LaBi2 (Cmce) | PW91 | electronic DOS in a window of about ±0.4 eV centered on the Fermi energy 0.428 states/eV per atom
Co1 Mn6 O12 Sb1 (No. 1) | r2SCAN | maximum spin magnetic moment on a single atom 3.880 μ_B
Ge1 S1 Se1 Zn1 (No. 187), at the lattice parameters of SnZnSSe | HSEsol (remark: doubtful: the step to a band edge, which was taken from another method's bands, may not hold here) | computed VBM–CBM gap 0.60 eV
Cd3 Mg4 S4 Se3 (No. 160), +2.4% (11-20) biaxial strain, out-of-plane dimension fixed | LDA | m_h* (harmonic average over directions) 0.421 m_e
Se1 Sn2 Te1 (No. 8), -1.5% [001] uniaxial strain | PBEsol | strain energy 1.192 meV atom⁻¹ | axial stress under uniaxial loading (tensile positive) -0.671 GPa
Co3 Ni2 Si10 (No. 12) | LDA | bulk modulus B 196 GPa
Li2RhGa (F-43m), +1.5% biaxial strain in the (001) plane | PBEsol (remark: doubtful) | strain energy 1.877 meV atom⁻¹
Hf1 O8 Ti3 (No. 65), (001)-plane biaxial strain: +0.5% | PBEsol | lattice parameter a 6.584 angstrom | lattice parameter b 6.625 angstrom | unit-cell parameter c 6.007 angstrom | ρ 5.705 g/cm3 | average nearest-neighbour interatomic distance 1.959 angstrom | distance from titanium to the closest atom in its first coordination shell 1.938 angstrom